Ca3AlO4F (I4/mcm, no. 140) was studied in DFT (r2SCAN), where its ρ_calc equals 3.493 g/cc, its mean NN distance equals 2.045 Å, its a equals 6.362 Å, its lattice constant c equals 10.82 Å and its first-shell ⟨d⟩ at the Ca site equals 2.532 Å.
Within DFT (r2SCAN), YCuZnGe2 (I4mm, no. 107) is found to have a ρ_calc of 6.768 g/cc, a mean NN distance of 2.534 Å, an a of 4.252 Å, a lattice constant c of 9.857 Å and an average nearest-neighbor distance at the 8-coordinate Ge site of 2.751 Å.
Within DFT (r2SCAN), Zr2CoRh (Cmmm, no. 65) is found to have a ρ_calc of 8.546 g/cc, a mean NN distance of 2.742 Å, an a of 6.519 Å, a lattice parameter b of 13.13 Å, a lattice constant c of 3.126 Å and an average nearest-neighbor distance at the 8-coordinate Co site of 2.762 Å.
Within DFT-PBEsol, ZrV5 (Cmmm) is found to have a ρ_calc of 6.652 g/cc, a mean NN distance of 2.517 Å, an a of 4.361 Å, a lattice parameter b of 13.04 Å, a lattice constant c of 3.038 Å and an average nearest-neighbor distance at the 14-coordinate Zr site of 2.889 Å.